Calculated properties

Q: What does r2SCAN+rVV10 give for C9H16N2O6 (space group Cc)?
A: The electron effective mass m* is 5.10 mₑ.

Task: estimate the r2SCAN result for Eu2AuGe3 (space group Fmmm, No. 69).
Answer: Ge 4s PDOS per atom integrated over occupied states 1.3, centre of gravity of the occupied Ge 4s states with respect to the Fermi energy -9.13 eV, Ge 4p PDOS per atom integrated over occupied states 2.9 and centre of gravity of the occupied Ge 4p states with respect to the Fermi energy -3.19 eV